Simulation summary

Al3Rh(111) surface [#221] (8.9 Å thick film) was studied in DFT (PBEsol), where its surface energy equals 0.9 J/m².